Calculated properties

Calculations on the reaction [C4H11O3Si]* + Ru(tmm)(CO)3 → [C4H11O3Si]Ru(tmm)(CO)2* + CO (Ru(tmm)(CO)3 = tricarbonyl(trimethylenemethane)ruthenium) at a full inhibitor layer of butyltrihydroxysilane (bound by Si(nBu)(OH)3 → SiC4H11O3* + H*; 2.8 per nm²), less one molecule per cell, on methylated a-SiO2 (SiOCH model) with 2.8 Si-CH3 and 1.4 OH per nm² (in-plane cell area 1.45 nm²) with optB88-vdW//r2SCAN+rVV10 (remark: not checked against measurements; one patch of a glass that a learned potential made; the slab may have a lower form) yield a reaction energy (from the separated reactants to the adsorbed products) of 0.52 eV and a reaction energy (from the separated reactants to the separated products) of 0.71 eV.
With DFT-PBEsol, we obtain for the Li_Al defect in aluminium (Al) in Fm-3m, no. 225 (remark: this method missed its lab check) a change in formation energy at a hydrostatic volume change of -1.5% of -8 meV, a change in formation energy at a hydrostatic volume change of +1.5% of 6 meV, a change in formation energy at -2% biaxial strain in the (111) plane of 0 meV, a change in formation energy at +2% biaxial strain in the (111) plane of 18 meV, a change in formation energy at -1% strain under uniaxial stress along [100] of 2 meV and a change in formation energy at +1% strain under uniaxial stress along [100] of 6 meV.
Calculations on Br2 adsorbed on amorphous Al2O3 with 7.2 OH per nm² (coverage 0.90 per nm², intact) with HSE06-D3//r2SCAN+rVV10 (remark: not checked against measurements; one small patch, and a learned potential made the glass; the surface is metastable, as it has a lower form; a bond of the surface opens) yield an adsorption energy (negative if bound) of -0.99 eV.
Calculations on CHCHC(ads) on PtSi(011) (b < a < c setting) with outermost Si layer with r2SCAN+rVV10//rev-vdW-DF2 (remark: the same calculation in rev-vdW-DF2 missed its lab check) yield a formation energy (against CH4(g) and H2(g)) of 5.26 eV.